Relaxed structures from a DFT study of interstitial O near the interface of amorphous Al2O3 on amorphous SiO2

They can include metastable forms and reference structures, such as a clean host or a free molecule. Learned potentials proposed many of the starting structures, and made any amorphous part.

A periodic cell (Al104O297Si70, charge -1, net moment 1 μB), relaxed in HSE06:
471
Lattice="11 11 0 -11 11 0 0 0 24.3453" pbc="T T T"
Al 2.345 8.506 0.049
Al 2.523 13.804 -0.001
Al 2.375 19.511 0.031
Al 2.509 2.93 0.145
Al -5.624 12.026 0.132
O 2.921 6.357 0.24
Si -3.848 7.451 0.215
O 2.831 17.444 0.165
O 1.042 1.99 0.335
Si 7.117 7.399 0.263
O -6.813 8.768 0.348
O 4.136 8.852 0.304
O 0.969 12.953 0.288
Si -2.115 5.197 0.4
O -6.912 13.179 0.501
Al 5.941 15.809 0.549
Si -2.094 16.177 0.474
O 2.241 10.332 0.605
O -8.603 10.366 0.571
Al -4.988 15.824 0.618
Al -10.135 11.251 0.718
Al -0.49 2.841 0.816
Al 0.73 11.259 0.774
Al -0.496 13.83 0.821
O -1.537 1.542 1.138
O -3.386 4.393 1.092
O -4.907 6.556 1.117
O 6.074 6.541 1.213
Al -1.136 7.786 1.226
O -2.892 8.346 1.223
O 8.076 8.331 1.223
O -1.518 12.531 1.244
O -3.335 15.374 1.205
Al -1.162 18.794 1.267
Al 3.755 10.181 1.539
O -1.485 6.072 1.647
Al -7.171 10.067 1.622
O 1.85 8.036 1.692
O -5.847 11.231 1.744
O 5.046 11.36 1.652
O 2.685 14.398 1.7
O -1.421 17.06 1.694
O 1.847 19.102 1.694
O 2.646 3.709 1.766
Al 2.387 6.37 1.944
Al 2.366 17.442 1.864
O -5.557 15.111 2.092
O 5.429 15.105 2.057
Al -6.824 13.962 2.175
O -0.085 3.577 2.369
O -0.089 14.574 2.387
O -10.372 10.909 2.465
Al 8.468 12.291 2.491
O -0.493 8.576 2.596
O 0.595 10.936 2.557
Al -2.479 12.326 2.634
O -0.479 19.578 2.622
O 7.444 10.863 2.699
Al 4.087 14.301 2.712
Al -5.496 6.835 2.824
Al 7.366 9.119 2.812
Al -3.555 9.152 2.812
O -3.488 10.892 2.817
O 1.175 5.568 2.917
Al 5.422 6.804 2.932
O -5.155 8.51 2.897
O 5.761 8.492 2.922
Al 1.246 9.243 2.864
O 1.321 16.485 2.908
Al 1.256 20.252 2.939
Al -3.861 4.132 2.953
Al -0.689 5.173 2.979
O 3.773 17.456 2.974
O 3.046 9.946 3.137
O -3.909 13.311 3.144
O 7.069 13.302 3.054
Al 1.539 14.641 3.063
Al -3.87 15.151 3.055
Al -0.684 16.152 3.057
Al 1.516 3.738 3.175
O 3.674 6.475 3.204
O -7.923 9.905 3.197
Al 5.895 11.887 3.189
Al -5.079 11.894 3.297
O -6.576 13.032 3.634
O -2.261 4.426 3.651
O 4.449 12.951 3.742
Al 0.283 0.964 3.838
O -2.232 15.423 3.756
O 1.635 2.068 3.876
O -4.683 5.642 3.888
O 9.56 12.434 3.879
O -4.667 16.628 3.94
O 8.333 8.358 4.019
Al 0.304 11.915 3.985
O -1.384 12.466 4.035
O -2.612 8.454 4.094
O 1.599 13.104 4.052
O 3.105 15.006 4.096
O -0.847 6.301 4.307
Al -0.819 8.029 4.338
Al -0.809 19.064 4.348
O 2.759 4.118 4.43
O -0.757 17.306 4.365
O 0.959 8.604 4.512
Al 3.144 16.736 4.49
Al 3.86 10.283 4.647
O 5.533 10.824 4.624
O 0.989 19.6 4.571
Al -7.17 10.285 4.746
O -5.474 10.841 4.701
Al 3.046 5.792 4.797
Al 3.176 13.264 5.045
Al -7.841 13.39 4.968
Al -1.642 2.435 5.326
O -0.211 3.439 5.344
Al -1.896 5.225 5.325
O -10.798 11.03 5.347
Al -1.817 16.269 5.433
O 0.235 10.926 5.497
Al -1.573 13.509 5.467
O -0.167 14.55 5.497
O 1.897 17.535 5.45
O 3.539 8.814 5.589
O 2.98 11.507 5.618
O -8 11.631 5.555
Al -4.827 6.007 5.728
O -7.47 8.817 5.693
Al -3.134 8.255 5.802
Al 7.92 8.263 5.771
O 4.307 16.774 5.765
Al -4.769 16.985 5.774
O 4.404 5.761 5.852
O -3.051 6.427 5.934
O -2.69 3.683 6.008
Al 1.856 8.361 5.962
O -3.017 17.436 5.963
O -1.213 19.62 6.023
O 1.979 6.625 6.118
O -3.036 10.085 6.132
O 7.88 10.101 6.065
Al 1.812 19.296 6.134
O -4.927 7.777 6.214
O 6.104 7.772 6.186
O -1.188 8.354 6.2
Al 6.43 11.068 6.198
O -2.626 14.733 6.151
Al 9.644 10.455 6.33
Al -4.528 11.057 6.256
Al -1.334 10.521 6.464
Al -9.459 11.299 6.47
Al 1.584 11.16 6.631
O 9.426 12.286 6.642
O -4.434 12.712 6.556
O 6.441 12.712 6.574
O 3.462 14.044 6.638
O -0.759 5.531 6.727
O -7.49 14.023 6.7
O -1.468 12.329 6.759
Al 4.71 8.553 6.867
O 6.041 15.63 6.924
O -0.732 16.628 6.872
Al -0.077 3.967 6.989
Al -6.315 8.57 6.978
O -4.911 15.635 7.035
Al 7.043 14.2 7.098
Al 0.016 15.087 7.141
O -9.337 9.793 7.243
Al -3.922 14.2 7.178
Al 4.296 15.624 7.232
Al 4.342 4.59 7.3
O -5.435 10.053 7.32
O 5.517 10.056 7.265
O 1.68 9.518 7.37
O 1.152 1.595 7.587
Al -1.184 6.968 7.627
O 1.487 4.289 7.651
O 1.298 12.507 7.71
Al 1.828 5.98 7.828
O 1.611 15.347 7.763
O 1.789 18.558 7.759
O 9.987 10.525 8.105
Al -0.6 1.341 8.226
Al 2.417 2.846 8.172
O -0.872 10.555 8.192
Al -1.236 17.578 8.198
O -0.941 3.151 8.325
O 3.518 5.9 8.345
Al -0.465 12.385 8.345
Al 2.553 13.864 8.262
O 3.711 16.882 8.379
O 0.461 6.98 8.479
O 3.971 8.73 8.508
O -0.854 14.18 8.456
Al 1.858 16.968 8.483
O -2.194 8.17 8.578
O -6.987 8.82 8.644
O -2.248 19 8.614
O -2.315 5.75 8.746
Al -8.769 9.057 8.81
O 7.331 14.306 8.901
O -2.545 16.56 8.914
Al 2.416 9.351 9.037
Al 5.651 9.599 9
O -3.736 14.222 8.989
O 4.308 14.572 8.959
O -6.742 14.686 9.027
Al -5.3 9.639 9.077
Al 8.894 9.675 9.166
Al -2.07 9.788 9.233
O -3.678 10.46 9.241
O 0.137 17.31 9.209
Al -2.075 4.087 9.298
O 7.271 10.334 9.332
Al -3.224 7.058 9.461
Al -2.117 14.909 9.484
Al -3.403 17.974 9.511
O 6.126 7.924 9.71
O -4.74 7.954 9.708
O -8.822 10.671 9.817
O 5.022 11.079 9.785
O 1.923 2.68 9.869
O -5.915 11.123 9.915
Al -5.2 14.625 9.934
Al 5.857 14.588 9.857
O 2.43 10.812 10.008
O 2.027 13.7 9.963
O -0.288 1.068 10.075
Al 3.722 5.315 10.117
Al 3.939 16.364 10.117
O 1.747 5.418 10.17
O -0.064 12.075 10.175
O 2.103 16.362 10.193
Al 0.674 6.845 10.257
O 1.893 8.175 10.339
O 5.735 16.243 10.436
Al -4.222 11.672 10.514
O -5.348 16.295 10.468
O 1.895 18.997 10.469
Al 6.628 11.568 10.568
O -2.571 12.431 10.616
Al -9.563 12.182 10.669
O 9.49 9.863 10.767
O -1.489 9.995 10.842
Al -7.336 10.706 10.788
Al 1.629 12.23 10.827
O -1.369 4.154 10.881
O 8.219 12.193 10.949
Al 0.679 17.616 10.855
O -1.338 15.218 11.009
Si 9.595 11.4 11.14
Si -1.327 11.551 11.136
Al 1.542 3.907 11.241
O -3.171 6.771 11.191
O 3.975 6.825 11.163
O -0.648 7.273 11.237
Al 3.994 10.766 11.17
O -5.054 13.375 11.223
O 5.911 13.391 11.178
O 4.128 17.817 11.224
O -3.235 17.855 11.246
Al -5.046 6.987 11.314
Al 5.811 6.969 11.331
Al 1.729 14.93 11.282
O -0.637 18.446 11.575
O 3.333 4.101 11.67
Si 2.902 7.93 11.666
Si -7.949 7.959 11.655
O -7.17 9.315 11.759
O 3.417 15.032 11.838
O 3.647 9.272 11.949
O -4.348 10.719 11.946
O -8.104 11.852 11.879
O 5.772 10.862 12.011
O 0.887 2.353 12.072
O 3.038 11.931 12.117
Si -1.905 7.076 12.211
O 0.981 13.489 12.219
O 0.999 16.348 12.304
Si -2.002 18.179 12.313
O -3.462 3.982 12.397
Si -1.873 4.269 12.409
O -3.436 14.944 12.444
Si -1.894 15.365 12.514
O 0.892 4.896 12.569
O 10.19 11.592 12.631
O -0.901 11.825 12.669
Si -4.586 13.904 12.743
Si 6.414 13.914 12.692
O 1.99 7.3 12.818
O -4.923 7.702 12.912
O 5.93 7.72 12.914
O 2.28 18.48 13
O -1.715 5.725 13.071
Si -0.212 1.976 13.229
O -2.369 8.233 13.236
O -1.854 16.819 13.178
Si 3.673 3.924 13.269
Si -0.196 13.125 13.324
O -2.525 19.332 13.299
O -1.268 3.154 13.383
Si -4.71 11.127 13.425
O -5.731 14.82 13.421
Si 3.707 14.907 13.426
Si -7.753 11.945 13.483
O -1.131 14.391 13.526
O 5.301 14.747 13.534
Si 1.613 5.892 13.575
Si 6.039 11.202 13.572
O 6.839 12.618 13.57
Si 1.725 17.075 13.596
O -6.298 11.338 13.705
O -4.135 12.657 13.661
Si 3.18 12.023 13.757
Si -3.864 8.373 13.915
Si 6.977 8.391 13.928
O -7.884 13.515 13.857
O 3.007 5.164 14.07
O 3.055 13.589 14.124
O 2.971 16.171 14.133
O 4.595 11.454 14.241
O -4.142 9.937 14.344
O 6.76 9.977 14.275
O -8.779 11.073 14.371
O 2.059 11.1 14.444
O 0.259 1.683 14.733
O 0.652 17.35 14.737
O 0.669 6.32 14.791
O 0.18 12.75 14.839
O -3.869 7.634 15.358
O 6.98 7.664 15.363
Si -9.843 11.579 15.485
Si 1.021 11.602 15.584
O 0.121 10.415 16.15
O 0.289 21.378 16.089
Si -0.002 6.481 16.23
Si 0.011 17.483 16.204
O -0.554 18.978 16.438
O -1.224 5.446 16.468
O -0.58 7.975 16.46
O -1.203 16.444 16.454
O -9.051 12.293 16.677
O 1.868 12.248 16.774
Si -4.13 7.781 16.933
Si 6.849 7.783 16.955
Si -0.267 20.363 17.214
O 1.14 6.197 17.323
O -5.595 7.179 17.274
O 5.409 7.163 17.335
Si -0.322 9.341 17.271
O 1.172 17.16 17.262
O -3.958 9.362 17.392
O 7.058 9.361 17.4
O -2.822 12.129 17.612
O 8.154 12.152 17.58
O 1.621 3.652 17.695
O -3.191 6.712 17.7
O -3.17 17.706 17.651
Si -2.151 5.493 17.801
O 1.624 14.628 17.757
Si -2.128 16.492 17.79
O -2.799 3.987 17.933
O -7.867 8.099 17.851
O 3.146 8.118 17.877
O -2.756 14.976 17.941
Si 1.873 2.112 18.044
O 9.448 9.956 17.966
O -1.59 9.888 18.085
Si -3.054 10.541 18.111
Si 7.968 10.562 18.083
Si 1.858 13.09 18.131
Si 1.844 5.134 18.289
O 3.418 5.529 18.309
Si -6.798 6.966 18.295
Si 4.19 6.964 18.331
Si 1.859 16.133 18.282
O 3.435 16.525 18.288
O 0.764 9.093 18.422
O 0.763 20.089 18.415
Si -2.952 13.484 18.571
Si 8.023 13.493 18.557
O -7.721 12.971 18.835
Si 2.259 8.934 18.937
Si -8.73 8.952 18.901
O 3.282 12.938 18.883
O 0.75 1.446 19.034
O -1.222 5.98 19.04
O -8.075 10.405 18.988
O -1.213 17 19.032
O 2.902 10.383 19.102
O 0.748 12.44 19.143
O -4.452 13.289 19.183
O 6.533 13.278 19.18
O -3.718 10.776 19.584
O 7.329 10.784 19.569
O 1.131 5.16 19.748
O 1.142 16.217 19.738
O -1.924 2.407 19.808
O -6.331 7.208 19.843
Si -7.632 11.692 19.825
O -1.916 13.389 19.836
O 4.669 7.194 19.872
Si 3.387 11.679 19.901
Si -4.64 11.994 20.155
Si 6.388 11.983 20.163
Si -0.307 5.655 20.333
O 2.32 8.116 20.334
O 4.892 11.449 20.313
O -6.141 11.476 20.291
Si -0.303 16.678 20.335
O 2.347 19.192 20.329
Si 0.768 1.239 20.66
Si 0.795 12.242 20.769
O -1.255 4.622 21.132
Si -7.361 7.538 21.061
Si 3.638 7.534 21.083
O -8.683 11.918 21.053
O 2.353 11.946 21.137
O -1.251 15.626 21.112
Si -1.307 3.036 21.182
O 10.764 11.124 21.224
Si -1.31 14.043 21.204
O 0.25 2.603 21.332
O 0.021 6.759 21.43
O -0.175 11.117 21.373
O 0.238 13.607 21.409
O 0.012 17.761 21.458
O -4.297 12.462 21.631
O 6.76 12.472 21.62
O 3.304 17.222 21.912
O 3.371 6.231 21.976
O -6.683 8.634 22.04
O 4.285 8.684 22.011
O -1.089 8.891 22.128
O -1.074 19.914 22.115
O -2.124 2.58 22.486
Si 10.036 10.459 22.526
O -2.172 13.598 22.49
Si 0.034 7.827 22.624
Si -0.999 10.421 22.595
Si 0.026 18.849 22.64
O -2.484 11.025 22.783
O 8.552 11.024 22.802
Si -3.248 12.443 22.837
O 1.527 8.37 22.906
Si 7.784 12.441 22.852
O 1.521 19.393 22.908
O 2.516 4.094 23.262
Si 3.454 5.388 23.346
Si 5.084 9.148 23.309
Si -5.943 9.184 23.336
O 5.434 10.664 23.313
O 2.33 15.173 23.323
Si 3.334 16.404 23.306
O -5.845 10.756 23.351
O 6.395 8.21 23.468
O -4.531 8.402 23.495
O -6.014 15.92 23.624
O 4.866 15.952 23.607
O -2.959 6.287 23.84
O -2.98 17.225 23.92
O -0.139 21.55 23.89
O -0.294 10.438 24.032
O -0.451 7.34 24.083
O 3.969 12.986 24.136
O -0.48 18.395 24.107
O -1.012 4.215 24.217
O -4.093 12.752 24.173
O 6.927 12.782 24.167
O -1.021 15.2 24.233
Al 5.352 12.058 24.315

A periodic cell (Al104O297Si70, charge -2), relaxed in HSE06:
471
Lattice="11 11 0 -11 11 0 0 0 24.3453" pbc="T T T"
Al 2.16 8.857 0.025
Al 2.48 13.776 0.003
Al 2.384 19.496 0.039
Al 2.527 2.89 0.112
Al -5.585 12.002 0.124
Si -3.867 7.433 0.22
O 3.963 9.089 0.237
O 0.888 13.003 0.248
O 2.845 17.455 0.194
O 1.033 1.974 0.291
O 3.052 6.185 0.335
Si 7.056 7.424 0.291
O -6.803 8.776 0.337
Si -2.124 5.185 0.404
O -6.875 13.152 0.462
Si -2.149 16.221 0.469
O -8.591 10.37 0.557
Al -5.019 15.834 0.626
Al 5.932 15.806 0.571
O 2.036 10.537 0.671
Al -10.125 11.243 0.716
Al -0.484 2.835 0.807
Al -0.527 13.892 0.81
Al 0.395 11.386 0.868
O -3.392 4.394 1.108
O -4.934 6.554 1.12
O 9.432 12.565 1.132
O 6.041 6.54 1.245
Al -1.145 7.774 1.206
O -2.903 8.329 1.219
O 8.042 8.364 1.214
O -3.364 15.379 1.194
O -1.368 12.421 1.264
Al -1.193 18.817 1.269
Al 3.616 10.418 1.503
O -1.483 6.065 1.639
O 1.823 8.108 1.605
Al -7.17 10.063 1.624
O 5.007 11.473 1.642
O -5.829 11.214 1.733
O 2.676 14.344 1.713
O -1.485 17.089 1.692
O 1.871 19.125 1.708
O 2.643 3.595 1.751
Al 2.399 6.454 1.917
Al 2.352 17.456 1.903
O -5.573 15.094 2.092
O 5.414 15.12 2.079
Al -6.811 13.912 2.151
O -0.065 3.569 2.357
O -0.16 14.548 2.404
O -10.361 10.929 2.464
Al 8.459 12.312 2.501
O -0.502 8.555 2.578
O 0.475 10.938 2.631
Al -2.451 12.289 2.631
O -0.472 19.587 2.607
O 7.409 10.899 2.683
Al -3.561 9.121 2.819
Al 7.353 9.153 2.816
Al 1.212 9.28 2.842
O -3.467 10.863 2.797
Al 4.052 14.383 2.773
O 1.21 16.47 2.772
O 1.201 5.574 2.853
Al -5.524 6.81 2.852
O -5.162 8.487 2.906
O 5.765 8.504 2.945
Al -3.836 4.159 2.97
Al -0.658 5.173 2.959
Al 5.403 6.828 2.957
Al -3.887 15.149 3.049
Al -0.7 16.185 3.034
O 3.743 17.427 3.028
Al 1.26 20.266 2.957
Al 1.545 3.738 3.144
O 3.005 10.03 3.111
O -3.888 13.29 3.085
O 7.072 13.333 3.073
Al 1.495 14.655 3.052
O 3.648 6.548 3.227
O -7.909 9.92 3.2
Al 5.873 11.947 3.191
Al -5.068 11.875 3.289
O -2.216 4.417 3.648
O -6.556 13.015 3.628
O -2.259 15.44 3.747
Al 0.287 0.974 3.844
O 4.442 13.019 3.777
O -1.441 1.439 3.879
O 1.634 2.082 3.899
O -4.591 5.66 3.863
O -4.702 16.622 3.943
O 8.345 8.397 4.004
Al 0.277 11.936 4.045
O 1.578 13.108 4.049
O -2.604 8.44 4.101
O -1.419 12.464 4.063
O 3.012 15.053 4.111
O -0.795 6.292 4.303
Al -0.812 8.021 4.33
O -0.793 17.323 4.349
O 2.778 4.13 4.408
Al -0.775 19.081 4.356
O 0.96 8.618 4.487
Al 3.841 10.319 4.625
O 5.514 10.865 4.614
Al 3.109 16.786 4.641
O 0.978 19.672 4.583
O -5.458 10.823 4.694
Al 3.044 5.805 4.787
Al -7.164 10.256 4.764
Al -7.833 13.388 4.959
Al 3.142 13.299 5.051
Al -1.639 2.428 5.334
Al -1.833 5.202 5.321
O -0.218 3.446 5.359
O -10.815 11.071 5.364
Al -1.838 16.287 5.417
O 0.231 10.928 5.534
O -7.981 11.632 5.544
Al -1.605 13.506 5.494
O -0.184 14.515 5.506
O 3.529 8.848 5.567
O 2.967 11.53 5.618
O 1.933 17.473 5.61
Al -4.743 5.977 5.736
Al 7.92 8.278 5.746
O -7.435 8.774 5.69
O 4.482 16.652 5.671
Al -3.114 8.248 5.816
Al -4.784 16.996 5.774
O 4.388 5.779 5.862
O -2.98 6.42 5.941
Al 1.85 8.38 5.944
O -3.039 17.45 5.948
O -2.682 3.684 6.006
O -1.232 19.626 6.028
O 1.973 6.644 6.106
O -3.029 10.076 6.139
O 7.873 10.121 6.053
O -2.654 14.743 6.144
Al 1.821 19.159 6.116
O 6.091 7.791 6.166
O -1.165 8.358 6.201
Al 6.425 11.089 6.19
O -4.882 7.748 6.252
Al 9.645 10.459 6.332
Al -4.527 11.045 6.253
Al -1.332 10.512 6.482
Al -9.444 11.289 6.456
O -4.437 12.705 6.545
Al 1.591 11.165 6.649
O 6.443 12.726 6.596
O 3.488 14.049 6.649
O -0.718 5.525 6.74
O 9.41 12.295 6.664
O -7.489 14.028 6.694
Al 4.705 8.581 6.845
O -1.491 12.319 6.779
O -0.758 16.622 6.863
Al -0.06 3.951 7.007
Al -6.302 8.535 6.988
O -4.928 15.64 7.037
O 6.125 15.655 7.018
Al 7.081 14.196 7.13
Al 0.012 15.093 7.129
O -9.276 9.793 7.208
Al -3.943 14.201 7.173
Al 4.358 15.628 7.181
Al 4.327 4.599 7.297
O -5.43 10.037 7.317
O 5.515 10.074 7.26
O 1.687 9.518 7.372
O 1.163 1.593 7.585
Al -1.183 6.958 7.622
O 1.503 4.289 7.66
O 1.3 12.511 7.719
Al 1.82 5.989 7.804
O 1.599 15.321 7.767
O 1.673 18.622 7.869
O 10.001 10.525 8.109
Al -0.587 1.335 8.229
Al 2.428 2.84 8.177
O -0.869 10.55 8.207
O 3.73 16.954 8.235
Al -1.213 17.568 8.209
O -0.925 3.148 8.346
Al -0.466 12.39 8.347
Al 2.561 13.883 8.255
O 3.502 5.9 8.352
O -0.864 14.18 8.448
Al 1.861 16.971 8.392
O 0.465 6.982 8.485
O 3.98 8.734 8.497
O -2.193 8.161 8.575
O -2.213 18.997 8.638
O -6.985 8.819 8.658
O -2.296 5.738 8.758
Al -8.778 9.084 8.791
O 7.355 14.277 8.941
O -2.557 16.563 8.898
Al 2.424 9.349 9.036
Al 5.659 9.599 8.99
O -3.747 14.214 8.984
O -6.753 14.679 9.031
O 4.326 14.662 8.962
Al -5.302 9.643 9.073
Al 8.91 9.675 9.172
Al -2.069 9.778 9.24
O -3.675 10.457 9.25
O 0.131 17.199 9.229
Al -2.062 4.077 9.319
O 7.28 10.33 9.33
Al -3.227 7.043 9.453
Al -2.126 14.918 9.465
Al -3.387 17.981 9.509
O 6.136 7.921 9.707
O -4.728 7.965 9.707
O -8.825 10.675 9.825
O 5.028 11.081 9.782
O 1.919 2.68 9.877
O -5.914 11.127 9.916
Al -5.207 14.614 9.936
Al 5.87 14.613 9.872
O 2.436 10.807 10.014
O 2.079 13.686 9.958
Al 4.006 16.472 9.956
O -0.287 1.066 10.085
Al 3.712 5.308 10.119
O 2.202 16.364 10.13
O 1.744 5.413 10.198
O -0.059 12.082 10.174
Al 0.681 6.845 10.259
O 1.903 8.173 10.339
O -5.22 5.295 10.386
Al -4.22 11.662 10.527
O -5.356 16.28 10.476
O 1.89 19.001 10.532
Al 6.634 11.57 10.562
O -2.574 12.415 10.643
Al -9.56 12.181 10.673
O 9.489 9.865 10.779
O -1.479 9.989 10.847
Al -7.334 10.697 10.789
Al 1.638 12.237 10.83
Al 0.702 17.617 10.831
O -1.376 4.149 10.908
O 8.219 12.196 10.956
O -1.396 15.193 11.012
Si 9.594 11.403 11.149
Si -1.315 11.547 11.138
O -3.153 6.794 11.192
O 3.981 6.818 11.159
Al 3.998 10.763 11.168
O -5.043 13.379 11.238
O 5.907 13.411 11.194
Al 1.819 14.948 11.248
O -3.233 17.838 11.245
O 4.158 17.84 11.183
Al 1.538 3.902 11.254
Al -5.027 7.012 11.315
Al 5.818 6.955 11.323
O -0.625 7.273 11.261
O -0.634 18.432 11.55
O 3.328 4.09 11.685
Si 2.912 7.926 11.663
Si -7.928 7.954 11.676
O -7.161 9.321 11.781
O 3.663 9.264 11.945
O -8.095 11.854 11.88
O 3.439 14.965 11.907
O -4.372 10.706 11.958
O 5.781 10.86 12.004
O 0.883 2.347 12.083
O 3.037 11.907 12.137
Si -1.892 7.083 12.22
O 1.003 13.505 12.199
O 1.06 16.371 12.258
Si -1.989 18.161 12.301
O -3.476 3.989 12.433
Si -1.885 4.271 12.432
O -3.45 14.953 12.529
Si -1.902 15.351 12.525
O 0.892 4.884 12.593
O 10.179 11.595 12.645
O -0.866 11.821 12.665
Si 6.403 13.909 12.718
O 2.006 7.293 12.819
Si -4.592 13.894 12.766
O -4.912 7.697 12.926
O 5.936 7.706 12.909
O -1.72 5.731 13.084
O 2.376 18.455 13.056
Si -0.218 1.978 13.24
O -1.828 16.81 13.175
Si 3.66 3.91 13.284
O -2.36 8.236 13.253
Si -0.163 13.13 13.306
O -2.513 19.307 13.299
O -1.273 3.156 13.404
Si -4.721 11.116 13.438
O -5.749 14.791 13.448
Si -7.76 11.936 13.486
O -1.108 14.386 13.523
Si 3.701 14.853 13.481
Si 1.62 5.891 13.58
Si 6.051 11.183 13.567
O 6.844 12.602 13.575
O 5.301 14.71 13.603
Si 1.759 17.056 13.592
O -6.306 11.335 13.733
O -4.139 12.64 13.674
Si 3.188 11.975 13.776
Si -3.857 8.37 13.928
Si 6.988 8.372 13.921
O -7.908 13.503 13.872
O 3.007 5.157 14.087
O 4.607 11.402 14.245
O 3.063 13.528 14.187
O 2.949 16.113 14.182
O 6.785 9.961 14.262
O -4.145 9.931 14.359
O -8.796 11.057 14.358
O 2.068 11.045 14.464
O 0.255 1.679 14.745
O 0.653 17.334 14.709
O 0.68 6.342 14.793
O 0.217 12.748 14.821
O -3.864 7.631 15.373
O 6.969 7.649 15.361
Si -9.85 11.563 15.479
Si 1.024 11.587 15.58
O 0.278 21.364 16.081
Si 0.014 6.479 16.234
O 0.093 10.426 16.157
Si 0.031 17.457 16.184
O -1.188 16.425 16.447
O -0.524 18.953 16.442
O -1.214 5.447 16.456
O -0.561 7.97 16.486
O -9.046 12.259 16.677
O 1.873 12.226 16.776
Si -4.124 7.768 16.948
Si 6.856 7.766 16.953
O 1.191 17.116 17.239
Si -0.254 20.342 17.211
O 1.156 6.165 17.319
O -5.586 7.159 17.295
Si -0.315 9.345 17.286
O 5.427 7.141 17.364
O -3.952 9.347 17.418
O 7.067 9.346 17.393
O -2.809 12.11 17.617
O 8.185 12.13 17.567
O -3.149 17.694 17.638
O 1.626 3.619 17.696
O -3.181 6.696 17.707
Si -2.134 5.481 17.792
O 1.604 14.593 17.798
Si -2.113 16.476 17.782
O -2.776 3.972 17.913
O -7.868 8.059 17.859
O 3.145 8.068 17.877
O -2.741 14.96 17.93
Si 1.874 2.077 18.043
O 9.457 9.92 17.968
O -1.584 9.87 18.116
Si -3.047 10.529 18.131
Si 7.983 10.543 18.074
Si 1.854 13.05 18.141
Si 1.86 5.102 18.285
O 3.436 5.49 18.312
Si -6.795 6.931 18.306
Si 4.2 6.931 18.35
Si 1.863 16.106 18.286
O 3.444 16.486 18.287
O 0.79 9.114 18.422
O 0.783 20.095 18.412
Si 8.044 13.477 18.536
Si -2.94 13.472 18.566
O -7.721 12.94 18.838
Si -8.715 8.928 18.908
Si 2.281 8.911 18.934
O 3.279 12.909 18.893
O 0.753 1.401 19.029
O -1.198 5.965 19.027
O -8.027 10.366 18.999
O -1.209 16.973 19.036
O 2.973 10.339 19.081
O 0.753 12.363 19.14
O 6.546 13.263 19.14
O -4.445 13.288 19.167
O -3.716 10.783 19.6
O 7.341 10.774 19.557
O 1.147 5.134 19.743
O 1.155 16.233 19.742
O -1.912 2.399 19.795
Si -7.624 11.668 19.835
O -1.906 13.377 19.834
O -6.34 7.171 19.857
O 4.66 7.17 19.895
Si 3.408 11.642 19.898
Si 6.408 11.982 20.144
Si -4.635 12.011 20.161
Si -0.289 5.635 20.323
O 2.317 8.098 20.334
O -6.133 11.492 20.318
O 4.914 11.454 20.322
Si -0.297 16.67 20.342
O 2.342 19.168 20.336
Si 0.767 1.22 20.66
Si 0.808 12.186 20.769
O -1.25 4.614 21.119
Si -7.366 7.518 21.076
Si 3.638 7.542 21.108
O -8.688 11.878 21.053
O 2.36 11.866 21.129
O -1.22 15.596 21.122
Si -1.29 3.026 21.168
Si -1.272 14.012 21.199
O 0.273 2.609 21.297
O 10.744 11.139 21.251
O 0.049 6.739 21.417
O -0.177 11.092 21.401
O 0.28 13.579 21.372
O -0.011 17.764 21.46
O -4.284 12.521 21.624
O 6.8 12.502 21.582
O 3.304 17.213 21.943
O 3.382 6.269 22.041
O -6.687 8.633 22.032
O 4.266 8.754 21.972
O -1.124 8.851 22.09
O -1.084 19.922 22.117
O -2.088 2.565 22.479
O -2.097 13.529 22.498
Si 0.015 7.812 22.602
Si -1.036 10.372 22.584
Si 10.017 10.462 22.551
O -2.524 10.976 22.729
Si 0.008 18.849 22.65
O 8.534 11.033 22.834
Si -3.23 12.42 22.82
Si 7.784 12.462 22.846
O 1.482 8.432 22.877
O 1.507 19.379 22.924
O 2.579 4.042 23.215
Si -5.934 9.177 23.326
Si 5.019 9.224 23.3
O -5.8 10.746 23.324
O 5.516 10.701 23.29
Si 3.326 16.398 23.343
Si 3.51 5.344 23.365
O 2.31 15.179 23.361
O 6.255 8.208 23.536
O -4.533 8.375 23.48
O -5.939 15.874 23.558
O 4.851 15.913 23.629
O -2.974 6.271 23.845
O -3.039 17.266 23.92
O -0.157 21.532 23.914
O -0.373 10.366 24.046
O 3.86 12.871 24.038
O -0.46 7.325 24.06
O 6.891 12.868 24.122
O -0.516 18.393 24.107
O -1.022 4.209 24.212
O -4.028 12.701 24.188
O -1.088 15.231 24.221
Al 5.335 12.104 24.275
